Simulation summary

LDA predicts that PtPd2Ti3Ge2Si (Amm2) has a volume per atom of 14.6 Å³/atom.
r2SCAN predicts that In2B2N3Sb (Imm2) has a volume per atom of 18.6 Å³/atom.
HSE06 gives Cu2AgRbH4 (F-43m) a volume per atom of 13.4 Å³/atom.
r2SCAN predicts that CoLa2SiGe (Cm) (-1.6% uniaxial strain along [100]) has a volume per atom of 22.6 Å³/atom.